DFT results

[HSE06] β-Ga2O3 (space group C2/m), Ti on Ga's site next to a vacancy of O: Eb (positive means attraction) for Fermi level at the host's own trapped hole's level = -0.73 eV, Eb (positive means attraction) for EF = Ev + Eg/2 = -0.73 eV, Eb (positive means attraction) for n-type limit, EF = Ec = -0.18 eV, Eb (positive means attraction) for neutral pair from neutral constituents = -0.18 eV
[HSE06] Be2Sn2As3P (space group C2), (11-1) surface, ending in P over BeSn, from the bulk band edges: electron affinity = 4.04 eV
[r2SCAN] Ba-Mg-In compound Ba2MgIn6 (space group #164), (0001) surface, outermost layer Mg, subsurface Ba and, on the other side, outermost layer Ba, subsurface 3 In: average surface energy = 0.66 J m⁻², half the trace of the mean surface stress tensor (tensile positive) = -0.2 N/m
[r2SCAN] cobalt chromium selenide (CoCr2Se4) (space group #12), (20-1) surface, outermost layer Se, subsurface Cr: computed band gap at the surface = 0.31 eV